Calculated properties

Formula, Symmetry, System, Theory, Work function Φ [eV]
ScRh3, "Pm-3m, no. 221", "(110) face, terminated by ScRh over 2 Rh", r²SCAN, 3.8
LuAgSn, P-62m, "(11-21) surface, ending in AgSn over Lu", r²SCAN, 4.0
half-Heusler TiNiSn, -, "(100) face, terminated by a half layer of Ni over TiSn", r²SCAN, 3.9
Y2Pt3CuSi4, P-4m2, "(001) surface, ending in Y over Si", r²SCAN, 2.6
Ca5Pd2Au, "I4/mcm, no. 140", "(001) face, terminated by a half layer of Au over 2 Ca", r²SCAN, 3.1
La2Fe2Si2C, "C2/m, no. 12", "(20-1) face, terminated by Si over Fe", r²SCAN, 4.4
HfTiCu2Si4, P4mm, "(100) surface, ending in TiCuSi2 over HfCuSi2", r²SCAN, 4.6
Sr2Ir, "Fm-3m, no. 225", "(111) face, terminated by Sr over Ir", r²SCAN, 2.4
Y2Mn2Si2C, "C2/m, no. 12", "(100) face, terminated by Y over C", r²SCAN, 2.5
SmFeSi, "P4/nmm, no. 129", "(001) face, terminated by Sm over Si", r²SCAN, 2.3
r-TiAl2, -, "(116) face, terminated by TiAl2 over TiAl2", r²SCAN, 4.5
LaNi3Al9, "R32, no. 155", "(01-12) face, terminated by Al over Al and 2 Ni", r²SCAN, 4.3
SrNi2Sn2, "P4/nmm, no. 129", "(101) face, terminated by 2 Sr over NiSn", r²SCAN, 2.2
MgIn2Sn, P4mm, "(001) surface, ending in In over Sn", r²SCAN, 3.8
HfNiCuSi2, "I-4m2, no. 119", "(101) face, terminated by a half layer of Hf over Cu", r²SCAN, 4.0
CeErS3, "P21/m, no. 11", "(001) face, terminated by S over Er", r²SCAN, 4.2
Y3MgAgAu2Ga2, "Amm2, no. 38", "(010) face, terminated by YMgAg over Ga", r²SCAN, 3.6
Co7NiSi16, "Fm-3m, no. 225", "(111) face, terminated by 4 Si over Co3Ni", r²SCAN, 5.2
CaNiGe2, "Cmcm, no. 63", "(010) face, terminated by Ge over Ca", r²SCAN, 4.2
CaYAu2Ga4, Amm2, "(001) surface, ending in Au over 2 Ga and Ca", r²SCAN, 4.3
Ca2PdAuAl4, "Amm2, no. 38", "(001) face, terminated by Ca over 2 Al and Pd", r²SCAN, 2.7
Ag3SiSe4, "I-42m, no. 121", "(001) face, terminated by a half layer of Ag over 2 Se", r2SCAN+rVV10, 5.7
LaPdIn4, "Cmcm, no. 63", "(010) face, terminated by In over La", r²SCAN, 3.9
Sc8C4N, "R-3m, no. 166", "(0001) face, terminated by N over 3 Sc", r²SCAN, 3.9